Task: estimate the rev-vdW-DF2 result for gaseous TiC10H30N6Si in the saturated vapor over solid Ti2(C6H18N4Si)2(NMe2)4 (C6H18N4Si has SMILES CN(C)[Si]([N-2])(N(C)C)N(C)C) (1 formula unit per primitive cell of the P-1 molecular crystal) (remark: this method missed its lab check on differences between like compounds; melting and decomposition are ignored; this method overstates metal-organics' vapor pressures, on average over tenfold; this functional's sublimation energies depend on the pseudopotentials).
Answer: vapor mole fraction yi at P_sat = 1 Torr 7.4e-16

Q: What does r2SCAN-D4//rev-vdW-DF2 give for gaseous Cu2(C14H25N2O)2 in the saturated vapor over solid Cu2(C14H25N2O)2 (C14H25N2O has SMILES COC(=NC1CCCCC1)[N-]C1CCCCC1) (molecular crystal, space group P21/c, 2 formula units per primitive cell) (remark: the same calculation in rev-vdW-DF2 missed its lab check on differences between like compounds; melting and decomposition are ignored; this method overstates metal-organics' vapor pressures, on average over tenfold; a very soft mode may overstate the entropy and pressure)?
A: The vapor mole fraction yi at P_sat = 1 Torr is 1.

Task: estimate the r2SCAN-D4//rev-vdW-DF2 result for gaseous Al2(dmae)2(Me)4 in the saturated vapor over solid Al2(dmae)2(Me)4 (molecular crystal, space group Pccn, 4 formula units per primitive cell, hypothetical packing copied from the In analogue) (remark: the same calculation in rev-vdW-DF2 missed its lab check on differences between like compounds; melting and decomposition are ignored; this method overstates metal-organics' vapor pressures, on average over tenfold).
Answer: vapor mole fraction yi at P_sat = 1 Torr 1

Task: estimate the PBE0-D4//rev-vdW-DF2 result for gaseous GaC4H13N2 in the saturated vapor over solid Ga2(C2H7N2)2(Me)4 (C2H7N2 has SMILES CN(C)[NH-]) (1 formula unit per primitive cell of the P-1 molecular crystal) (remark: the same calculation in rev-vdW-DF2 missed its lab check on differences between like compounds; melting and decomposition are ignored; this method overstates metal-organics' vapor pressures, on average over tenfold).
Answer: vapor mole fraction yi at P_sat = 1 Torr 8.9e-08